Q: What does r2SCAN give for Na4TeO5 (I4)?
A: The ε<sub>elec</sub> from r2SCAN is 2.92.

Task: estimate the r2SCAN result for La<sub>2</sub>NiH<sub>6</sub> (P3m1).
Answer: ε<sub>elec</sub> from r2SCAN 8.12

Task: estimate the r2SCAN result for Bi<sub>3</sub>O<sub>3</sub>(OH)F<sub>2</sub> (P1).
Answer: ε<sub>elec</sub> from r2SCAN 4.23

Task: estimate the r2SCAN result for KSi<sub>2</sub>BO<sub>6</sub> (P1).
Answer: ε<sub>elec</sub> from r2SCAN 2.41

Q: What does r2SCAN give for B4O5F2 (Pna21)?
A: The ε<sub>elec</sub> from r2SCAN is 2.48.

Q: What does r2SCAN give for Na<sub>2</sub>MgC<sub>4</sub> (I-42d)?
A: The ε<sub>elec</sub> from r2SCAN is 2.43.

Task: estimate the r2SCAN result for Na<sub>2</sub>GeOS<sub>2</sub> (Cmc2<sub>1</sub>).
Answer: ε<sub>elec</sub> from r2SCAN 3.35

Task: estimate the r2SCAN result for LiScSi<sub>2</sub>O<sub>6</sub> clinopyroxene (P2<sub>1</sub>/c).
Answer: ε<sub>elec</sub> from r2SCAN 2.98